Computed values

r²SCAN run on MgHgZn [P63/mmc] finished: heat of formation = -0.12 eV per atom
r²SCAN run on ZrNbMo4 [P4/mmm] finished: heat of formation = -0.08 eV per atom
PBEsol run on SrGa7P [I4mm] finished: heat of formation = -0.21 eV per atom
r²SCAN run on CeCdN2 [R-3m] finished: heat of formation = -0.75 eV per atom
r²SCAN run on lithium uranate (Li2UO4) [C2/m] finished: heat of formation = -2.89 eV per atom; vs experiment: Li2UO4 (Pnma): formation enthalpy -1967.4 kJ/mol (298.15 K, solution calorimetry)
r2SCAN+rVV10 run on cubic perovskite CsCaBr3 [Pm-3m] finished: heat of formation = -2.25 eV per atom
vdW-DF3-opt2 run on AgBr3 [R-3m] finished: heat of formation = -0.13 eV per atom
r2SCAN+rVV10 run on WReTe2 [Pm] finished: heat of formation = -0.06 eV per atom
r²SCAN run on LiCo4AlO8 [F-43m] finished: heat of formation = -1.82 eV per atom
r2SCAN+rVV10 run on β-potassium bismuth sulfide finished: heat of formation = -0.95 eV per atom
r2SCAN+D4 run on ThGeTe4 [P4mm] finished: heat of formation = -0.69 eV per atom
r²SCAN run on Ca2C2NCl [P21/m] finished: heat of formation = -1.13 eV per atom
PBEsol run on HfNb2C3 [P-3m1] finished: heat of formation = -0.76 eV per atom
PBEsol run on Li3Sn2Cl7 [Cm] finished: heat of formation = -1.46 eV per atom
r²SCAN run on Sr3P4 [Fdd2] finished: heat of formation = -1.15 eV per atom
r²SCAN run on VBO4 [I41/amd] finished: heat of formation = -2.34 eV per atom